Calculated properties

We ran DFT (r2SCAN) on Li4HfPtO6 (C2) and found that its average volume per atom is 10 Å³ per atom.

When tetragonal PtMn (P4/mmm) (+2.25% biaxial strain in (110), no Poisson relaxation) is calculated with LDA (VWN), the electronic DOS in a window of about ±0.4 eV centered on the Fermi energy is 0.592 states/eV per atom and the largest on-site spin moment is 3.668 Bohr magnetons. In the lab, unstrained PtMn (P4/mmm) shows an ordered moment of 4.3 μB (for Mn, neutron diffraction).

We ran DFT (r2SCAN) on tetragonal Ta₅MoPt₂ (P4̄m2) and found that its electronic DOS in a window of about ±0.4 eV centered on the Fermi energy is 0.917 states/eV per atom, its Hill-averaged shear modulus G_H is 106.3 GPa, its isotropic Young's modulus in the Voigt–Reuss–Hill (VRH) scheme is 278.6 GPa, its max. Γ phonon freq. (computed cell) is 249.0 cm^-1, its E_mix (ref. Mo₃Pt and Ta₃Pt, both Pm3̄n) is -19.46 meV per atom and its Poisson's ratio (Hill) is 0.311.

We ran PBEsol+SOC on orthorhombic YMn₂Si₂ (Fmmm) and found that its net spin moment is 0.7 μB per atom.